Calculated properties

gaseous ScCl3(AsH3)⁻, doublet, anion of: (arsine)trichloroscandium
functional: ωB97X-D3(BJ)
largest Cl-Sc-Cl angle: 127 degrees